DFT results

ordered SrHf0.5Ti0.5O3 (Amm2), +1.5% biaxial strain parallel to (001), zero out-of-plane strain / DFT (LDA) (remark: doubtful) / hole effective mass m_h* harmonically averaged over directions: 1.519 mₑ
ZnCdGaSc3O8 (R3m), cell parameters taken from ZnCdGaAl3O8 / DFT (r2SCAN) / hole effective mass m_h* harmonically averaged over directions: 1.015 mₑ
cubic double perovskite Ba2BiSbO6, +2% strain applied along the [111] axis / DFT (PBE) / hole effective mass m_h* harmonically averaged over directions: 0.699 mₑ / strain energy: 2.181 meV/atom / uniaxial stress (tension positive): 2.173 GPa
aluminium tantalate (P-4m2) / AM05 (remark: doubtful) / hole effective mass m_h* harmonically averaged over directions: 0.999 mₑ
chalcopyrite copper aluminum sulfide (I-42d) / DFT (PBE) / hole effective mass m_h* harmonically averaged over directions: 0.726 mₑ; vs measured: hole mass = 1.1 m_e (single crystal, heavy holes, topmost valence band V1, from exciton translation mass 1.0-1.3, exciton reflectivity analysis)
ordered PbS0.5Se0.5 (Amm2) / rev-vdW-DF2 / hole effective mass m_h* harmonically averaged over directions: 0.216 mₑ
SnCl4 (P2/c) / PBE+D3(BJ) (remark: doubtful) / hole effective mass m_h* harmonically averaged over directions: 2.006 mₑ
anatase (titania), +0.8% (100) biaxial strain / GFN1-xTB (tight binding) (remark: doubtful) / hole effective mass m_h* harmonically averaged over directions: 1.165 mₑ; vs measured: unstrained TiO2 (anatase, I41/amd): hole mass = 0.8 m_e (298 K)
ordered Si2.5Ge0.5N4 (Pm), +3% biaxial strain parallel to (001), zero out-of-plane strain / GFN1-xTB (tight binding) / hole effective mass m_h* harmonically averaged over directions: 1.867 mₑ / strain energy: 26.09 meV/atom / direction-averaged in-plane stress σ_ip (positive for tension): 11.34 GPa
Ga3LuO6 (Cm) / DFT (r2SCAN) / hole effective mass m_h* harmonically averaged over directions: 1.265 mₑ
B2PN, sheet, +1.6% uniaxial strain along a shortest lattice vector / GFN1-xTB (tight binding) / hole effective mass m_h* harmonically averaged over directions: 0.328 mₑ / strain energy: 4.301 meV/atom / in-plane uniaxial stress (+ tensile, − compressive): 2.388 N/m
Tl2Ga2SeTe3 (Cmcm) / DFT (PBEsol) (remark: doubtful: the gap is so narrow that the bands may be inverted) / hole effective mass m_h* harmonically averaged over directions: 0.383 mₑ
ordered Ga0.5Al0.5As (P3m1), +2.4% (0001) biaxial strain / DFT (PBEsol) / hole effective mass m_h* harmonically averaged over directions: 0.132 mₑ
GaAl2As3 (Imm2), +1% biaxial strain in the (001) plane / rev-vdW-DF2 / hole effective mass m_h* harmonically averaged over directions: 0.176 mₑ
ordered W0.25Mo0.75S2 (Pmm2) / rev-vdW-DF2 / hole effective mass m_h* harmonically averaged over directions: 0.675 mₑ
Ge3Si3N8 (C2) / DFT (PBEsol) (remark: doubtful) / hole effective mass m_h* harmonically averaged over directions: 1.361 mₑ
ordered Ge0.25Si0.75C (P3m1), -1.5% strain applied along the [0001] axis / GFN1-xTB (tight binding) / hole effective mass m_h* harmonically averaged over directions: 0.800 mₑ / strain energy: 3.263 meV/atom / uniaxial stress (tension positive): -6.103 GPa
tetragonal calcium titanium oxide / DFT (PBE) (remark: doubtful) / hole effective mass m_h* harmonically averaged over directions: 1.944 mₑ
copper gallium aluminum oxide (Cu3Ga2AlO6) (C2/m) / DFT (PBE) (remark: doubtful) / hole effective mass m_h* harmonically averaged over directions: 2.318 mₑ
ordered W0.5Mo0.5SSe (P-3m1), +0.5% strain applied along the [1-100] axis / DFT (PBEsol) / hole effective mass m_h* harmonically averaged over directions: 1.093 mₑ
Pb3S2Se (P-3m1) / DFT (PBE) (remark: doubtful) / hole effective mass m_h* harmonically averaged over directions: 0.131 mₑ
InScAl2O6 (Cm) / DFT (r2SCAN) / hole effective mass m_h* harmonically averaged over directions: 2.214 mₑ
AlGa2N3 (Cc), -0.5% uniaxial strain along [100] / TASK / hole effective mass m_h* harmonically averaged over directions: 0.517 mₑ
ZrSSe (P3m1) / optB88-vdW / hole effective mass m_h* harmonically averaged over directions: 0.313 mₑ / shear modulus (VRH average): 23.73 GPa / E_Hill: 58.65 GPa / elastic stiffness constant C11: 123.9 GPa / elastic stiffness constant C12: 27.14 GPa
ordered Hg0.2Zn0.8Se0.8Te0.2 (Imm2), -2.4% (001) biaxial strain / DFT (PBE) / hole effective mass m_h* harmonically averaged over directions: 0.114 mₑ / strain energy: 6.298 meV/atom / direction-averaged in-plane stress σ_ip (positive for tension): -1.593 GPa
Tl3AsS3 (R3m), +1% (11-20) biaxial strain / rSCAN / hole effective mass m_h* harmonically averaged over directions: 0.415 mₑ
lithium hexafluorohafnate (P-31m) / DFT (LDA) (remark: doubtful) / hole effective mass m_h* harmonically averaged over directions: 1.905 mₑ
cadmium metagermanate (R-3c), -1% (0001) biaxial strain / WC / hole effective mass m_h* harmonically averaged over directions: 1.847 mₑ
Mg3CdO4 (Cm), at 6 GPa / DFT (PBEsol) / hole effective mass m_h* harmonically averaged over directions: 2.271 mₑ
Mg2CdZn3O6 (Cm) / DFT (r2SCAN) (remark: doubtful) / hole effective mass m_h* harmonically averaged over directions: 0.929 mₑ
SiZr2TiO8 (C2/m) / DFT (PBE) / hole effective mass m_h* harmonically averaged over directions: 1.998 mₑ
ZnTiCSe (R3m) / DFT (r2SCAN) / hole effective mass m_h* harmonically averaged over directions: 0.822 mₑ